- Ge3 Hf1 O16 Si4 (P1): GGA-PBEsol (remark: doubtful: the cell and its end members may not have kept one structure) excess enthalpy over a mechanical mixture of P21 HfSiO4 and P21 GeSiO4 7.533 meV atom⁻¹